Calculated properties

We ran hybrid DFT (HSE06) on rhombohedral Ag$_6$NbSbSe$_6$Te$_2$ (R3m) and found that its formation energy referenced to the R3m phases of Ag$_3$NbSe$_3$Te and Ag$_3$SbSe$_3$Te is -0.968 meV per atom.